According to r2SCAN+rVV10, wurtzite ZnO with Li on 16.7% of the cation sites and Al on 16.7% of the cation sites (stress-free, one quasi-random Zn32Li8Al8O48 cell) has a mean Born effective charge of O, ⊥ c of -1.95 e and a mean transverse (Born) effective charge Z*_T of O for displacement and polarization along c of -2.01 e.
At the harmonic transition-state theory on RPBE//rev-vdW-DF2 level, the reaction (MeCp)* → cyclo[C(CH2)CHCHCHCH]* + H* on Sc/Si-terminated ScSi(010) (axes c < a < b) shows a decadic logarithm of the forward rate coefficient in s⁻¹ at 200 °C of 3.1, a decadic logarithm of the forward rate coefficient in s⁻¹ at 300 °C of 4.8, a decadic logarithm of the forward rate coefficient in s⁻¹ at 400 °C of 6.1 and a 300 °C reverse rate constant per site at unit coverages, log10(k/s⁻¹) of 3.8.
At the r2SCAN-D4/SMD//B3LYP-D4 level, the aqueous reaction between Si(CH₃)₃(OSi(OH)₃) and NH₃ yielding Si(CH₃)₃(NH₂) plus Si(OH)₄ (undissociated molecules at 1 mol/L in pure water, no explicit solvent) (remark: checked against only a few measurements) shows a Gibbs free energy of reaction at 25 °C of 58.8 kJ/mol.
According to r2SCAN + Landauer transport, interstitial H at the Σ7 (321)[-111] symmetric tilt grain boundary in CsCl-type RuAl (3.0 solute atoms per nm²) (remark: this method missed its lab check on pure metals' clean boundaries; may not be converged) has a change in specific resistance relative to the clean grain boundary of 0.32 fΩ m², a specific resistance (resistance × area) of 1.44 fΩ m², a 1 − T̄ (T̄ = mean electron transmission probability) of 66.3 % and an areal Landauer conductance of 0.4616 ×10¹⁵ S/m².
According to optB88-vdW//rev-vdW-DF2, COH* → CO* + H* on Mo(110) (remark: the same calculation in rev-vdW-DF2 missed its lab check) has an E_a from the adsorbed reactant of 0.91 eV.
According to ωB97M-V//ωB97X-D3(BJ), the gas-phase dissociative ionization e⁻ + WO(OMe)2 → WO(OMe)⁺ + OCH3 + 2 e⁻ (remark: not checked against measurements; a ground state's spin is unsure) has a 0 K thermochemical threshold energy of 12.66 eV.
According to r2SCAN-D4//ωB97X-D3(BJ), the gas-phase conversion of SiH₂Cl₂ to SiHCl₂OOH via protonolysis by H₂O₂ with release of H₂ (remark: the same calculation in ωB97M-V missed its lab check on activation energies) has a ΔH‡(298 K) relative to separated reactants on the singlet surface of 105.5 kJ/mol.
At the PBEsol + transition-state theory with r2SCAN vibrations level, a surface Al vacancy on Al/Ni-terminated NiAl(211) (CsCl structure) (ideal cut) (remark: the same calculation in r2SCAN missed its lab check on pure metals' adatoms; a lower path may exist) shows a log₁₀(D_⊥ / cm² s⁻¹) of the defect at 300 °C, perpendicular to [011̄] of -16.9, a log10 surface mass diffusivity δD [cm³/s], stoichiometric crystal, across [011̄], 100 °C of -43.2, a log10 surface mass diffusivity δD [cm³/s], stoichiometric crystal, across [011̄], 300 °C of -31.3 and a log10 surface mass diffusivity δD [cm³/s], stoichiometric crystal, across [011̄], 400 °C of -28.0.
According to r2SCAN-D4/SMD//B3LYP-D4 with no outer waters, the aqueous conversion of [Fe(C4H3O6)(H2O)3] (octahedral, sextet, ligand bound by 1 alcohol O and 2 carboxyl O, protonated at alcohol O) to [Fe(C4H3O6)(H2O)4] (octahedral, sextet, ligand bound by 1 alcohol O and 1 carboxyl O, protonated at alcohol O) (balanced by liquid water; ligand, in any protonation state: L-tartrate) (remark: not checked against measurements) has a Gibbs energy change under standard-state conditions at 25 °C of 13.7 kJ/mol.
According to harmonic transition-state theory on r2SCAN+rVV10//rev-vdW-DF2, the surface reaction cyclo[CH(SiCl₂)CHCHCHCH]* → (C5H5)* + SiCl₂* over the Si-terminated (101̄2) plane of TaSi₂ (remark: the same calculation in rev-vdW-DF2 missed its lab check on barriers; no saddle was found on the path) has a decadic logarithm of the forward rate coefficient in s⁻¹ at 200 °C of 4.2, a decadic logarithm of the forward rate coefficient in s⁻¹ at 300 °C of 6.1, a decadic logarithm of the forward rate coefficient in s⁻¹ at 400 °C of 7.5 and a 300 °C reverse rate constant per site at unit coverages, log10(k/s⁻¹) of 8.0.
According to harmonic transition-state theory on optB88-vdW//rev-vdW-DF2, Mo(NH₂)Br₃* → Mo(NH)Br₃* + H* on the Mo/N-terminated β-Mo₂N(001) surface (remark: the same calculation in rev-vdW-DF2 missed its lab check on barriers; the program warned about an electronic state) has a 300 °C reverse rate constant per site at unit coverages, log10(k/s⁻¹) of 2.0.
According to ωB97M-V with measured sublimation enthalpies, RhF₆(g) + 3/2 CH₃OH(g) → Rh(s) + 3/2 CO(g) + 6 HF(g) (remark: this method missed its lab check) has a Δ_rH(298 K) of -8.99 eV.
At the rev-vdW-DF2//r2SCAN+rVV10 level, the etch reaction ScF3(s) + 2 HNMe2(g) → ScF(NMe2)2(g) + 2 HF(g) of bulk ScF3 [Pm-3m] (remark: only r2SCAN+rVV10 has a lab check's verdict) shows an overall reaction energy per atom removed of 5.77 eV.
According to scalar-relativistic r2SCAN, an isolated pair of neutral S and Hf atoms (lowest electronic state found, relative to the separate atoms) (remark: not checked against measurements) has a pair interaction energy at an interatomic distance of 0.25 Å of 10672.0 eV, a pair interaction energy at an interatomic distance of 0.3 Å of 6778.1 eV, a pair interaction energy at an interatomic distance of 0.35 Å of 4526.2 eV, a pair interaction energy at an interatomic distance of 0.4 Å of 3138.8 eV, a pair interaction energy at an interatomic distance of 0.45 Å of 2223.4 eV and a pair interaction energy at an interatomic distance of 0.5 Å of 1594.0 eV.
At the HISS + one-dimensional multiphonon theory with HSE06 coupling level, an O vacancy neighboring Sn on the Si site in α-quartz SiO₂ [P3₂21, trigonal] (net spin 1 μB at charge -1 and 0 μB at charge -2) (remark: the same atoms are lower as another defect; the repulsion is overstated; such values missed their lab check badly, and real capture can be far faster) shows a direct MPE electron capture cross section at 300 K (initial charge -1) of 3.6e-20 cm².
At the HSE06 level, a dangling bond on a Ge atom back-bonded to three O atoms near the interface between nitrided GeO₂ and Ge(001) (5.1 Å into the amorphous GeO2 from interface 1) (remark: one site in one model; the defect moves or rebonds away from this site; this method missed its lab check) shows a Fermi energy relative to the Ge VBM at which charge states +1 and 0 are equally stable of 0.38 eV, a depth of the (+1/0) transition level below the Ge conduction band edge of 0.29 eV, a +1/0 CTL referenced to the VBM of amorphous GeO₂ of 3.81 eV and an E_C − E_t (+1/0, a-GeO₂) of 1.38 eV.
At the PBEsol level, polar orthorhombic (Pca21) Hf0.5Zr0.5O2 with Ca on 6.25% of the cation sites and compensating vacancies on 3.12% of the O sites ((111) film at -2% biaxial strain, one quasi-random Hf15Zr15Ca2O62 cell, single domain, axis 1 the long one and 3 along the polarization as counted from fluorite) (remark: not checked against measurements) shows a piezoelectric coefficient e33 of -1.67 C m⁻², a piezoelectric coefficient e31 of -0.52 C m⁻², a piezoelectric coefficient e32 of -1.81 C m⁻², a piezoelectric coefficient e15 of -0.13 C m⁻² and a piezoelectric coefficient e24 of 0.66 C m⁻².
At the LAK on r2SCAN geometries level, a Zn atom (bonded to 4 O; 2.57 Å from the defect) at interstitial H (charge +1; as a hydroxyl; nearest metals Zn at 2.4 Å, Zn at 2.5 Å, Zn at 2.6 Å, Ga at 2.6 Å and In at 2.6 Å) in InGaZnO₄ quenched into the amorphous state at 270 K ps⁻¹ (remark: such values missed their lab check; a learned potential made the glass) shows a ⁶⁷Zn NQCC (C_Q) of -17.3 MHz.
At the ωB97M-V//ωB97X-D3(BJ) level, gaseous IrCl(CO)2 (name: dicarbonylchloroiridium) shows an Ir 5d weight in the excess-electron MO of the relaxed anion of 38 %, a C 2p weight in the excess-electron MO of the relaxed anion of 20 %, a C 2s weight in the excess-electron MO of the relaxed anion of 15 %, an O 2p weight in the excess-electron MO of the relaxed anion of 9 %, a Cl 3p weight in the excess-electron MO of the relaxed anion of 8 % and an excess-electron orbital weight outside the occupied free-atom shells (relaxed anion) of 9 %.
At the rev-vdW-DF2 on r2SCAN+rVV10 geometries level, the reaction Si-O + H2O → Si-OH + H-O of one molecule with one Si-O bond in Si₃₀C₁₀O₅₅H₃₀ supercell representing OSG (SiCOH) with 1 terminal methyl per 3 Si (at one 1.62 Å bond picked for a low transition state, with the attacked Si bonded to 4 O, and the leaving O to 2 Si at an angle of 122° to the bond) (remark: barely checked against measurements; the glass is a bond-switching model; probably about 0.2 eV too low, to judge by coupled cluster on molecules) shows a saddle-point energy (isolated molecule + pristine glass taken as zero) of 0.56 eV and an activation energy relative to the molecule's lowest-energy state next to the bond of 0.94 eV.
According to r2SCAN+rVV10, the reaction H2O(g) → OH* + H* (dissociative adsorption) at the two atoms of one dimer (bare Si and bare Si) on unpassivated, adsorbate-free Si(001) surface, 2×1 (2.36 nm² cell) has a ΔE_ZPE of the intrinsic activation barrier (adsorbed state → TS) of -0.16 eV, a zero-point vibrational contribution to the energy of the activated complex, relative to the separated reactants of -0.05 eV, a zero-point energy correction to the adsorption energy before reaction of 0.11 eV and a difference in zero-point energy between the product and the separated reactants (product minus reactants) of 0.02 eV.
According to r2SCAN-D4//ωB97X-D3(BJ), the gas-phase dissociative ionization e⁻ + C5Me5 → C9H12 (SMILES CC1=C(C)C(C)=C(C)[C]1) + CH3⁺ + 2 e⁻ (parent molecule: pentamethylcyclopentadienyl radical) (remark: not checked against measurements) has a 0 K thermochemical threshold energy of 14.34 eV.
At the HSE06 level, Cu on the Hf site in Hf1 O4 Zr1 [Pc, monoclinic] (polar orthorhombic phase, Hf and Zr in alternate (001) planes, charge -1, spin 1, about C1 symmetry, nucleus: O with 1 Cu at 1.93 Å and 2 Zr at 2.04 to 2.16 Å, 1.93 Å from the atom with the most spin) shows a local p-channel spin population (PAW-sphere projection) of 0.229 electrons.
According to r2SCAN+rVV10, a short-circuited Pt(001)/PbTiO₃(001)/Pt(001) capacitor with a tetragonal P4mm film (17 cation planes thick, ending in PbO, at -2% biaxial strain, fcc Pt strained to fit the film, abrupt single-domain model) (remark: not checked against measurements) has an OOP polarization at E = 0 for the atomic configuration at the center of the film of 106.4 μC/cm², an electric flux density at the center of the film of 105.4 μC/cm², a relative change in out-of-plane lattice spacing from bulk to film center at the same in-plane lattice of -0.6 % and a mean bulk cation–anion polar displacement along the out-of-plane direction of 0.54 angstrom.
According to rev-vdW-DF2, EtCpH adsorbed on Al/Co-terminated CoAl(110) (EtCpH: 1-ethylcyclopentadiene) has a shortest C–Co bond length between adsorbate and surface of 2.06 angstrom, a shortest C–Al bond length between adsorbate and surface of 2.45 angstrom and a largest C-C bond length inside the adsorbate of 1.54 angstrom.
At the LDA level, tetragonal Hf₀.₂₅Zr₀.₇₅O₂ (P42/nmc) whose O sites are 3.12% vacant, uncompensated (stress-free, one quasi-random Zr24Hf8O62 cell) (remark: not checked against measurements) shows a one third of the trace of the optical dielectric tensor of 6.11.
According to PBEsol on HSE06 geometries, N on C's site next to a vacancy of C in C [Fd-3m] (charge -2, spin 1/2, about Cs symmetry, nucleus: C with 4 C at 1.49 to 1.55 Å, 1.49 Å from the atom with the most spin, mean of 2 alike) has a ¹³C isotropic hyperfine parameter a_iso of -11.1 MHz, a dipolar ¹³C hyperfine coupling constant T (A∥ = a_iso + 2T) of 0.84 MHz and a net spin within the atom's Voronoi cell of 0.000 electrons.
At the rev-vdW-DF2 level, the TMA precursor adsorbed on bare IrO₂(110) (coverage 0.83 per nm², intact) (remark: the same calculation in r2SCAN+rVV10 missed its lab check; the thin slab distorts; counts from the monomer, though the vapour can be largely dimers; at best metastable, as a reacted form is lower in r2SCAN+rVV10) shows an adsorption energy (negative if bound) of -1.94 eV.
According to scalar-relativistic r2SCAN, an isolated pair of neutral Br atoms (lowest electronic state found, relative to the separate atoms) (remark: not checked against measurements) has a pair interaction energy at an interatomic distance of 0.3 Å of 7900.9 eV, a pair interaction energy at an interatomic distance of 0.35 Å of 5321.2 eV, a pair interaction energy at an interatomic distance of 0.4 Å of 3713.8 eV, a pair interaction energy at an interatomic distance of 0.45 Å of 2646.0 eV, a pair interaction energy at an interatomic distance of 0.5 Å of 1948.7 eV and a pair interaction energy at an interatomic distance of 0.6 Å of 1097.7 eV.
According to DD-RSH-CAM, Zn at an interstitial site in Mg1 O1 (remark: a lower state may be missing; the host's gap may be too wide; this method missed its lab check) has an ε(+2/+1) − E_v of 6.47 eV, an E_c − ε(+2/+1) of 2.05 eV, an ε(+1/0) − E_v of 6.83 eV and an E_c − ε(+1/0) of 1.70 eV.
At the HISS level, N on O's site in amorphous In-Ga-Zn oxide (In:Ga:Zn = 2:2:1) (at an O site originally bonded to In at 2.05 Å, In at 2.07 Å, In at 2.14 Å, Fermi level at the conduction band minimum, against ½N2 and ½O2) (remark: a learned potential made the glass; not checked against measurements, and a related check on crystals missed; a single hole may be bound too weakly; one site in one model) shows an E_f (q = 0) of 4.77 eV.
According to scalar-relativistic ωB97M-V, a neutral H atom interacting with a neutral Ca atom in vacuum (lowest electronic state found, relative to the separate atoms) (remark: not checked against measurements) has a pair interaction energy at an interatomic distance of 0.6 Å of 42.42 eV, a pair interaction energy at an interatomic distance of 0.7 Å of 26.61 eV, a pair interaction energy at an interatomic distance of 0.8 Å of 17.49 eV, a pair interaction energy at an interatomic distance of 0.9 Å of 11.70 eV, a pair interaction energy at an interatomic distance of 1 Å of 7.776 eV and a pair interaction energy at an interatomic distance of 1.1 Å of 4.967 eV.